{"formula": "monoclinic CdMgSe4Zn2", "sg": "Pm", "xc": "DFT (PBE)", "formation enthalpy [eV atom⁻¹]": -0.81}